{"compound": "Sc3MoN4 (10-1) surface", "space_group": "P2/c, no. 13", "method": "r2SCAN+rVV10", "valence band maximum below the vacuum level [eV]": 2.9}
{"compound": "Sn3Ge", "space_group": "P-4m2", "system": "(110) surface", "method": "r2SCAN+rVV10", "valence band maximum below the vacuum level [eV]": 4.7}
{"compound": "KTiTaO5 (001) surface", "space_group": "Pnma, no. 62", "method": "r²SCAN", "valence band maximum below the vacuum level [eV]": 6.2}
{"compound": "CsNaTiO3 (110) surface", "space_group": "Cmcm, no. 63", "method": "r²SCAN", "valence band maximum below the vacuum level [eV]": 3.8}
{"compound": "K2PdO2 (001) surface", "space_group": "Immm, no. 71", "method": "r²SCAN", "valence band maximum below the vacuum level [eV]": 1.3}
{"compound": "NaBiO2", "space_group": "C2/c", "system": "(010) surface", "method": "r²SCAN", "valence band maximum below the vacuum level [eV]": 4.4}
{"compound": "In2SbAs (112) surface", "space_group": "P-4m2, no. 115", "method": "r2SCAN+rVV10", "valence band maximum below the vacuum level [eV]": 4.9}
{"compound": "PtS2 (0001) surface", "space_group": "R-3m, no. 166", "method": "r2SCAN+D4", "valence band maximum below the vacuum level [eV]": 6.2}
{"compound": "ZnAl2GeN4 (010) surface", "space_group": "Pmn21, no. 31", "method": "r2SCAN+rVV10", "valence band maximum below the vacuum level [eV]": 5.5}
{"compound": "Nd3NS3", "space_group": "Pnma", "system": "(100) surface", "method": "r2SCAN+rVV10", "remark": "4f levels left out", "valence band maximum below the vacuum level [eV]": 5.0}
{"compound": "MgZn4O5", "space_group": "Cmc21", "system": "(010) surface", "method": "r²SCAN", "valence band maximum below the vacuum level [eV]": 5.8}
{"compound": "ZrSnTe4", "space_group": "Cmc21", "system": "(010) surface", "method": "r2SCAN+rVV10", "valence band maximum below the vacuum level [eV]": 4.7}
{"compound": "AgBS2 (110) surface", "space_group": "I-42d, no. 122", "method": "r²SCAN", "valence band maximum below the vacuum level [eV]": 5.9}
{"compound": "NaAsS2 (10-11) surface", "space_group": "R-3, no. 148", "method": "r²SCAN", "valence band maximum below the vacuum level [eV]": 5.8}
{"compound": "Sc2TeO6 (110) surface", "space_group": "P42/mnm, no. 136", "method": "r²SCAN", "valence band maximum below the vacuum level [eV]": 7.6}
{"compound": "BaPbSi2O6 (010) surface", "space_group": "Cmcm, no. 63", "method": "r²SCAN", "valence band maximum below the vacuum level [eV]": 4.6}
{"compound": "chalcopyrite CuAlTe2 (110) surface", "method": "r²SCAN", "valence band maximum below the vacuum level [eV]": 5.2}
{"compound": "Ga2TeSe2 (010) surface", "space_group": "Cc, no. 9", "method": "r2SCAN+rVV10", "valence band maximum below the vacuum level [eV]": 5.0}
{"compound": "CoAs2O6", "space_group": "P-31m", "system": "(10-12) surface", "method": "r2SCAN+U+rVV10", "valence band maximum below the vacuum level [eV]": 7.4}
{"compound": "La8LuSc7O24 (201) surface", "space_group": "P-1, no. 2", "method": "r²SCAN", "valence band maximum below the vacuum level [eV]": 5.9}
{"compound": "Ba6ZrNb4O18 (0001) surface", "space_group": "R-3m, no. 166", "method": "r²SCAN", "valence band maximum below the vacuum level [eV]": 5.1}
{"compound": "chalcopyrite LiAlTe2 (110) surface", "method": "r2SCAN+rVV10", "valence band maximum below the vacuum level [eV]": 6.0}
{"compound": "Ag2CdGeS4 (100) surface", "space_group": "Pna21, no. 33", "method": "r²SCAN", "valence band maximum below the vacuum level [eV]": 5.9}
{"compound": "monoclinic NiWO4 (010) surface", "method": "r2SCAN+U", "valence band maximum below the vacuum level [eV]": 7.0}